First-principles data

When Al3Ni2V (space group P4/mmm) is calculated with DFT-LDA, the DOS near EF (about ±0.4 eV) is 0.519 states/eV per atom.